Simulation summary

At the PET-OMAD-S (machine-learned potential) level, ordered In0.5Al0.5Sb [R3m] (uniaxial strain ε = +1.6% along [11-20]) shows an energy relative to the unstrained cell of 1.550 meV/atom and a uniaxial stress, positive in tension of 0.986 GPa.
At the LAK level, intermetallic V2Ir3Al [P4/mmm] shows an energy of formation of -0.8 eV per atom.